DFT results

crystal & space group & system & method & result \\
\hline
Rh2RuAl4 & R3m & - & r2SCAN+rVV10 & mean atomic volume 14.3 Å^3/atom \\
Ne & Fm$\bar{3}$m & - & rVV10 & mean atomic volume 18.1 Å^3/atom \\
C7H4Cl2O & P21 & +3% biaxial strain in the (001) plane, other dimensions held & r2SCAN+D3(BJ) & calculated band-gap energy 2.94 eV \\
Cu$_{3}$Co$_{4}$Ru & Cm & - & DFT (r2SCAN) & D(E) averaged from about 0.2 eV below to about 0.2 eV above E$_{F}$ 0.676 states/eV per atom; degree of spin polarisation around E$_{F}$ -42.35 %; largest on-site spin moment 1.968 μ_B \\